Computed values

AsGa, S_As-V_Ga complex, charge 0, spin 1, about Cs symmetry, nucleus: As with 3 Ga at 2.44 to 2.46 Å, with the most spin, mean of 2 alike | r2SCAN on HSE06 geometries (remark: the ground state is unsure) | ⁷⁵As nuclear quadrupole coupling constant: 54.7 MHz | local spin population from Voronoi analysis: 0.394 electrons